Computed values

Fr2AsOF5 (I4mm, No. 107), P = 3 GPa by GGA-PBEsol -> electron effective mass 0.75 m_0
carbon dioxide (Pa-3, No. 205), P = 3 GPa by TASK (remark: doubtful) -> electron effective mass 5.63 m_0
IrSbTe (P213), -1% biaxial strain in the (111) plane by r²SCAN -> electron effective mass 0.85 m_0
C12H8O4S4 (C2221), +1.2% biaxial strain in the (001) plane by r2SCAN+D3(BJ) -> electron effective mass 1.90 m_0
gamma-gallium monoselenide (R3m, No. 160), ε_[11-20] = +0.5%, uniaxial by optB88-vdW -> electron effective mass 0.12 m_0 [measured: unstrained GaSe (phase not stated): electron mass 1.6 m_e (along c)]
C5RuSe5 (C2/c, No. 15), P = 8 GPa by r2SCAN+rVV10 -> electron effective mass 0.67 m_0
triiodoborane (P63/m, No. 176), P = 4 GPa by HSE06+D3 -> electron effective mass 0.84 m_0
MgCdHgS3 (C222, No. 21) by GGA-PBEsol -> electron effective mass 0.14 m_0
monoclinic SrBiO3 by r2SCAN-L -> electron effective mass 0.40 m_0
Al3Ga3S6TeSe2 (Cm, No. 8), +1% (001) biaxial strain by GGA-PBEsol -> electron effective mass 0.21 m_0
C4H4TlI3N2 (P-1, No. 2), P = 4 GPa by HSEsol (remark: doubtful) -> electron effective mass 0.75 m_0
Ge2PbCl7F (Cm) by rev-vdW-DF2 -> electron effective mass 1.26 m_0
C4H8N2O2Se (P-1) by r2SCAN+D4 (remark: doubtful) -> electron effective mass 3.82 m_0
Cs2KYBr6 (Fm-3m, No. 225), +1.2% (001) biaxial strain by r2SCAN-L (remark: doubtful) -> electron effective mass 1.60 m_0
pyrite-type GeN2, +0.5% (001) biaxial strain by r²SCAN -> electron effective mass 0.51 m_0
PbMgYTaO6 (F-43m, No. 216) by HSE -> electron effective mass 0.77 m_0